Computed values

DFT (PBE) run on DyNi9Si2 (space group I41/amd) finished: formation enthalpy = -0.5 eV atom⁻¹
PET-MAD-S 1.6 (machine-learned potential) run on ordered Cd0.5Hg0.5S (space group P3m1) finished: formation enthalpy = -0.5 eV atom⁻¹
PBE+D3 run on Se (space group Pm-3m) finished: incompressibility = 78 GPa; vs experiment: Se (P3121): bulk modulus 9 GPa
PBE+D3(BJ) run on 2H-SnS2 (space group P-3m1) finished: frequency of the lowest Γ-point optical mode (negative values denote imaginary frequencies) = 199.6 cm^-1, average high-frequency dielectric constant = 8.056; vs experiment: electronic permittivity 7.6 (in the basal plane, infrared reflectivity)
DFT (PBEsol) run on SnWS5 (space group C2) finished: formation enthalpy = -0.2 eV atom⁻¹
DFT (PBE) run on TiNb2TaC4 (space group P2/m), +0.8% biaxial strain in the (010) plane finished: cell volume per atom = 11 Å³/atom
DFT (LDA) run on MgCu2SiSe4 (space group Pmn21), -4.5% uniaxial strain along [100] finished: me* = 0.11 m0
PBE+D3(BJ) run on TaNbS2Se2 (space group P3m1) (remark: doubtful) finished: DOS within ~0.4 eV of EF = 0.671 states/eV per atom
DFT (PBEsol) run on ordered Sn0.125Si0.875C (space group Pm) (remark: without LO-TO splitting) finished: highest phonon wavenumber at q = 0 (without LO–TO splitting) = 909 cm^-1
DFT (r2SCAN) run on YScSi2O7 (space group C2), +3.6% biaxial strain in the (001) plane, other dimensions held finished: hole effective mass (harmonic mean over directions) = 2.212 m0, strain energy per atom = 33.21 meV/atom, mean in-plane stress σ∥ (positive = tensile) = 11.33 GPa
DFT (r2SCAN) run on CuZn2I6, freestanding sheet, on the lattice of CuNi2I6 finished: EA = 5.7 eV
PBE0@PBE run on InGa2N3 (space group I-4m2), +2% uniaxial strain along [001], other dimensions held finished: calculated lowest direct band-gap energy E_dir = 2.274 eV
DFT (PBE) run on RuPdGe2 (space group P21) (remark: doubtful: it includes the strain energy of another functional's geometry) finished: formation enthalpy = -0.3 eV atom⁻¹
LAK run on Mo6PtAl (space group P-4m2) finished: DOS within ~0.4 eV of EF = 0.692 states/eV per atom
DFT (PBEsol) run on HfVO4 (space group Pc), +1.5% biaxial strain in the (010) plane finished: lattice constant a = 4.967 Å, lattice parameter b = 4.775 Å, unit-cell edge length c = 5.378 Å, ρ_calc = 7.689 g/cm3, mean nearest-neighbor separation = 1.906 Å, shortest Hf nearest-neighbour distance = 2.022 Å
SCAN run on ordered Ta0.5Nb0.5C (space group P3m1) (remark: doubtful: it includes the strain energy of another functional's geometry) finished: E − E(P-3m1) = -1.14 meV/atom
MACE-MPA-0 (machine-learned potential) run on ordered CuIn0.5Al1.5 (space group Fmm2) finished: cell volume per atom = 16 Å³/atom
DFT (PBE) run on hcp Tm (space group P63/mmc), -1.5% biaxial strain in the (0001) plane finished: maximum spin magnetic moment on a single atom = 1.212 Bohr magnetons; vs experiment: unstrained Tm (hexagonal, P63/mmc): ordered moment 7 μB (for Tm, neutron diffraction)
GW (G₀W₀@PBE) run on In2GaAlS6 (space group R3), at 2 GPa finished: calculated VBM–CBM gap = 1.6 eV
Stillinger-Weber (force field) run on Cd3ZnTe4 (space group P3m1) finished: isotropic shear modulus μ (Hill approximation) = 20.02 GPa, aggregate Young's modulus Y (VRH) = 52.41 GPa, single-crystal elastic constant C11 = 77.23 GPa, single-crystal elastic constant C12 = 33.90 GPa, single-crystal elastic constant C13 = 29.00 GPa, single-crystal elastic constant C33 = 73.57 GPa
DFT (PBE) run on La3Si2N3O4 (space group Immm), +1.5% biaxial strain in the (001) plane finished: longest Si bond length in the first coordination shell = 1.904 Å, ε⊥ (normal to the (001) plane) = -1.744 %
LDA+U run on BaPbSn2O6 (space group I4mm) finished: calculated VBM–CBM gap = 0.7 eV
DFT (PBEsol) run on rocksalt CaTe finished: ν_VRH = 0.240, polycrystalline longitudinal sound velocity = 4.097 km/s, vt (polycrystal) = 2.396 km/s, elastic Debye temperature θD = 251.7 K
DFT (PBEsol) run on VNbCP (space group P-6m2) finished: DOS within ~0.2 eV of EF = 0.393 states/eV per atom
DFT (PBE) run on SnGe2S3 (space group P3m1) finished: calculated lowest direct band-gap energy E_dir = 0.435 eV
DFT (PBEsol) run on Zr3NbC4 (space group R-3m) finished: lattice constant a = 3.260 Å, unit-cell edge length c = 31.98 Å, ρ_calc = 7.019 g/cm3, mean nearest-neighbor separation = 2.293 Å, shortest Nb nearest-neighbour distance = 2.256 Å, longest Nb bond length in the first coordination shell = 2.256 Å
Stillinger-Weber (force field) run on Cd4S3Se (space group P-43m), +2% uniaxial strain along [110] finished: cell volume per atom = 26 Å³/atom
DFT (LDA) run on IrPdNi2Si4 (space group Pm) finished: calculated VBM–CBM gap = 0.0 eV
PET-OMAD-S (machine-learned potential) run on sphalerite-type CdTe, +1% biaxial strain in the (110) plane, other dimensions held finished: frequency of the lowest Γ-point optical mode (negative values denote imaginary frequencies) = 137.9 cm^-1
PET-MAD-S 1.6 (machine-learned potential) run on KSrZrNbO6 (space group P4/nmm), +0.75% biaxial strain in the (001) plane finished: strain energy per atom = 1.777 meV/atom, mean in-plane stress σ∥ (positive = tensile) = 2.774 GPa
PBE0 run on YLuO3 (space group R3c), -0.75% uniaxial strain along [11-20] finished: calculated VBM–CBM gap = 6.8 eV
DFT (PBEsol) run on Pd4Pt2Si3 (space group Amm2) finished: ρ_calc = 11.79 g/cm3, mean nearest-neighbor separation = 2.441 Å, lattice constant a = 3.548 Å, lattice parameter b = 11.16 Å, unit-cell edge length c = 6.404 Å, Pt-site bond length averaged over the 4 nearest neighbours = 2.423 Å